alpha-Sn (space group Fd-3m) / WC / B_0 43 GPa; vs experiment: bulk modulus = 42.5 GPa (semiconducting form)
VNiF (space group R3m) / DFT-PBE / V/N 12 Å^3/atom
Sc2InBi3 (space group P-6m2) / DFT-PBEsol / DOS within ~0.2 eV of E_F 0.516 states/eV per atom
Mn3Sn (space group P63/mmc), no spin / LAK / theoretical band gap 0.0 eV
WMo (space group Cmmm), -3% biaxial strain in the (001) plane / EAM (force field) / lowest Γ-point phonon frequency excluding acoustic modes (imaginary reported as negative) 139.6 cm⁻¹
CoCrF2Cl2 (space group Cmmm, orthorhombic) / DFT-PBEsol / theoretical band gap 0.0 eV
W3Ta3N4 (space group P4mm, tetragonal) / LAK / DOS within ~0.2 eV of E_F 0.250 states/eV per atom
Mo (space group Fm-3m) / WC / total density of states (TDOS) at E_F 1.282 states/eV per atom / average Fermi velocity 5.345 10⁵ m/s